{"formula": "W2CoRuCu3Ni", "sg": "C2/m", "xc": "AM05", "remark": "doubtful: it includes the strain energy of another functional's geometry", "mixing energy relative to W2Ru2Cu3Ni and W2Co2Cu3Ni in the Fmmm structure [meV atom⁻¹]": 13.71}